Computed values

Co (space group P4132), dilute Hf solute by r2SCAN meta-GGA => Co-site substitutional solution enthalpy of Hf -0.46 eV, solution energy of Hf on the Co site at saturation 0.56 eV, change in supercell volume on replacing one cobalt atom with hafnium 10.5 Å^3